Simulation summary

We ran DFT (r2SCAN) on Hf₁₅Zr (P6̄m2) and found that its position of the reflectivity dip is 410 nm and its reflectivity at the dip wavelength is 54 %.